Simulation summary

Pt$_{10}$WCr (space group #139) by HISS (remark: doubtful: it includes the strain energy of another functional's geometry) -> excess enthalpy over a mechanical mixture of P4/mmm CrPt$_{5}$ and P4/mmm WPt$_{5}$ 9.065 meV per atom
ordered Cd$_{0.25}$Hg$_{0.25}$Zn$_{0.5}$S (space group #82), in the unit cell of CdHgZn$_{2}$Se$_{4}$ by r2SCAN0 -> calculated direct gap E$_{g}$,dir 2.496 eV
TlLaO$_{3}$ (space group #194) by DFT-LDA -> calculated direct gap E$_{g}$,dir 1.573 eV
AgSF$_{6}$ (space group #225) by DFT-LDA -> Poisson's ratio from the Hill-averaged bulk and shear moduli 0.406
PbTi$_{2}$O$_{2}$ (space group #139) by MACE-MPA-0 (machine-learned potential) -> largest normal-mode wavenumber at the simulation cell's Brillouin-zone center 485.5 cm-1
ordered Ga$_{0.25}$Al$_{0.75}$N (space group #12), biaxially strained by -2% in the (001) plane by GGA-PBEsol -> lowest zone-center optical phonon frequency (negative if imaginary) 214.5 cm-1, orientation-averaged phonon thermal conductivity at room temperature 29.65 W/(m K), lattice thermal conductivity (κ$_{xx}$ + κ$_{yy}$ + κ$_{zz}$)/3 at room temperature with one isotope per element 29.88 W/(m K)
Al$_{2}$CaSeTe$_{3}$ (space group #1) by HSE06 hybrid DFT -> cell volume per atom 32.8 A^3/atom
AlCuTe$_{2}$ (space group #6), under 0.5 GPa by HSE06+D3 (remark: doubtful) -> cell volume per atom 25.8 A^3/atom